Simulation summary

According to a mean-field microkinetic model on optB88-vdW//rev-vdW-DF2 (worse than guessing on published processes), Ir growth on Ir(100) by thermal ALD with alternating Ir(C2H4)2Cp and H2 pulses (doses: 10 Pa for 2 s then 100 Pa for 10 s, with 5 s purges) (remark: this model missed its lab check; the model has no sink for the precursor's carbon, so any that stays limits growth; no growth of Ir; that may be false, as this functional puts deposition too far uphill) has a net Ir growth per cycle (100 °C) of 0.00 atoms/nm² and a net Ir growth per cycle (200 °C) of 0.0098 atoms/nm².